formation of [WO(O₂)₃]²⁻ and 2 H₂O from [WO(O₂)₂(OH)₂]²⁻ and H₂O₂ in aqueous solution, ligand, in any protonation state: peroxide | LC-ωPBE-D3(BJ)/SMD//B3LYP-D4 with no outer waters (remark: not checked against measurements, and ωB97M-V/SMD's mean absolute error on binding constants is 8.1 log units) | decadic logarithm of K_eq at 25 °C: 4.9